When a neutral Te vacancy (V_Te) (next to 3 Mg and 1 Zn) in trigonal MgZn2Se2Te in P3m1 (48-atom cell, μ_i = μ_i(pure element)) is calculated with DFT-PBEsol, the ΔE_f is 2.4 eV.
We ran r²SCAN+D3(BJ) on neutral interstitial La (La_i) in tetragonal Mg2La2Sb2N in I4/mmm (35-atom cell, μ_i = μ_i(pure element)) (remark: doubtful: it includes the strain energy of another functional's geometry) and found that its ΔE_f is 3.0 eV.
We ran DFT-PBEsol on a neutral Se antisite on the Sb site (Se_Sb) in a sheet of Bi4Sb2SeTe8 (30-atom cell, μ_i = μ_i(pure element)) (remark: doubtful) and found that its ΔE_f is 1.1 eV.
When a neutral Se vacancy (V_Se) (next to 1 Ta and 2 W) in monoclinic TaW2S4Se2 in Cm (27-atom cell, μ_i = μ_i(pure element)) is calculated with DFT (LDA) (remark: doubtful: it includes the strain energy of another functional's geometry), the ΔE_f is 3.1 eV.
We ran r²SCAN+D3(BJ)-ATM on neutral interstitial O (O_i) in triclinic InGa3Al3Sb7 in P1 (28-atom cell, μ_i = μ_i(pure element)) and found that its ΔE_f is -2.2 eV.
We ran PET-OMAD-S (machine-learned potential) on neutral interstitial C (C_i) in tetragonal LaPd2GaGe in P4/nmm (30-atom cell, μ_i = μ_i(pure element)) and found that its ΔE_f is 2.3 eV.
We ran rev-vdW-DF2 on a neutral Se antisite on the S site (Se_S) (site 1 of 3) in rhombohedral Cd6S5Se in R3 (24-atom cell, μ_i = μ_i(pure element)) (remark: doubtful: it includes the strain energy of another functional's geometry) and found that its ΔE_f is 0.3 eV.
We ran LAK on a neutral S antisite on the Au site (S_Au) in hexagonal V4AuC2S in P-6m2 (32-atom cell, μ_i = μ_i(pure element)) (remark: doubtful: it includes the strain energy of another functional's geometry) and found that its ΔE_f is -0.6 eV.
We ran DFT-r2SCAN on a neutral Mn antisite on the Ge site (Mn_Ge) in tetragonal Mn2CuGe in P4/mmm (32-atom cell, μ_i = μ_i(pure element)) and found that its ΔE_f is 1.1 eV.
We ran DFT-HSE06 on a neutral Cd vacancy (V_Cd) (site 6 of 8) in trigonal ordered CdS0.125Se0.875 in P3m1 (48-atom cell, μ_i = μ_i(pure element)) (remark: doubtful: it includes the strain energy of another functional's geometry) and found that its ΔE_f is 4.5 eV.
When a neutral Se vacancy (V_Se) (site 1 of 3) in orthorhombic ordered CdS0.5Se0.5 in Pmm2 (32-atom cell, μ_i = μ_i(pure element)) is calculated with DFT-r2SCAN, the ΔE_f is 2.9 eV.
We ran rVV10 on neutral interstitial Te (Te_i) in orthorhombic W2MoVTe8 in Imm2 (24-atom cell, μ_i = μ_i(pure element)) and found that its ΔE_f is 2.8 eV.
When a neutral Y antisite on the Sb site (Y_Sb) in tetragonal YGa2Sb in P4/mmm (32-atom cell, μ_i = μ_i(pure element)) is calculated with DFT-HSE06 (remark: doubtful: it includes the strain energy of another functional's geometry), the ΔE_f is 0.6 eV.
When a neutral Pt vacancy (V_Pt) in hexagonal TiPtAl in P63/mmc (36-atom cell, μ_i = μ_i(pure element)) is calculated with PET-OMat-S (machine-learned potential), the ΔE_f is 3.1 eV.
When a neutral Nb vacancy (V_Nb) in tetragonal Ti2NbRh3 in P4/mmm (24-atom cell, μ_i = μ_i(pure element)) is calculated with DFT-HSE06 (remark: doubtful: it includes the strain energy of another functional's geometry), the ΔE_f is 2.3 eV.
When a neutral Zn vacancy (V_Zn) (site 2 of 3) in rhombohedral zinc oxide in R3m (O-rich limit, 24-atom supercell) is calculated with DFT-PBEsol, the ΔE_f is 2.6 eV.
We ran r²SCAN+D3(BJ)+SOC on a neutral Mo vacancy in W7Mo in R-3m (32-atom cell, Mo-rich) (remark: doubtful: it includes the strain energy of another functional's geometry) and found that its ΔE_f is 3.7 eV.
When a neutral O interstitial in InGaSeTe in P3m1 (36-atom cell, from the pure elements) is calculated with rVV10, the ΔE_f is -1.9 eV.
We ran DFT-HSE06 on a neutral S antisite on the Sb site (S_Sb) (site 3 of 3) in a sheet of Sb6STe8 (30-atom cell, μ_i = μ_i(pure element)) (remark: doubtful: it includes the strain energy of another functional's geometry) and found that its ΔE_f is 1.8 eV.
When a neutral P-on-As antisite (next to 2 Al and 2 In) in In5AlP4As2 in Pm (24-atom cell, from the pure elements) is calculated with PET-OMat-S (machine-learned potential), the ΔE_f is -0.1 eV.
When a neutral Pb vacancy (next to 5 Se and 1 Te) in Pb2Sn8Se5Te5 in P1 (40-atom cell, from the pure elements) is calculated with r²SCAN+rVV10 (remark: doubtful: it includes the strain energy of another functional's geometry), the ΔE_f is 1.2 eV.
When a neutral N-on-P antisite in Ga2Al2N3P in R3m (32-atom cell, from the pure elements) is calculated with DFT-r2SCAN, the ΔE_f is -1.6 eV.
We ran DFT-PBEsol on a neutral Sn vacancy in Nb5GaSn2 in C2/c (32-atom cell, from the pure elements) and found that its ΔE_f is 3.6 eV.
When neutral interstitial B (B_i) in tetragonal Pt6AuSn in P4/mmm (32-atom cell, μ_i = μ_i(pure element)) is calculated with DFT-r2SCAN, the ΔE_f is -0.7 eV.